Computed values

r²SCAN run on (111)-oriented cubic HfAuAl surface (F-43m, #216) (remark: may be polar) finished: surface energy = 1.69 J/m2
PET-MAD corrected by r2SCAN, by classical dynamics run on Cu2W4O13 (P1), element: Cu, temperature: 600, vacancies: 0 finished: Arrhenius barrier E_act for Cu diffusion in the ideal crystal, by MD with a DFT-corrected force field = 0.43 eV
r²SCAN run on orthorhombic Hf3NiSb7 (Pnma, #62) finished: modulus of rigidity (G) = 55 GPa, Young's modulus (Y) = 138 GPa
r2SCAN+rVV10 run on tetragonal IrPt4Cu9Ga2 (I4/mmm, #139) finished: magnetic moment = 0.00 μB per atom
r2SCAN+rVV10 run on tetragonal KAg2SbS4 (I-42m, #121) finished: ρ_calc = 4.26 g/cc, energy above the convex hull of competing phases = 8 meV per atom, cohesion energy = 3.27 eV/atom
r²SCAN run on orthorhombic Ca2OSe (Pmmm, #47) finished: K0 = 69 GPa
r²SCAN run on tetragonal Y3N5 (P4/mmm, #123) finished: K0 = 83 GPa
r2SCAN+D4 run on hexagonal Sb2Te finished: volume = 32.0 Å³ per atom